MgSb2F12 in P-1; r2SCAN+rVV10; rms displacement along one axis at 298 K (Mg) 0.101 Å; rms displacement along one axis at 298 K (Sb) 0.095 Å; rms displacement along one axis at 298 K (F) 0.128 Å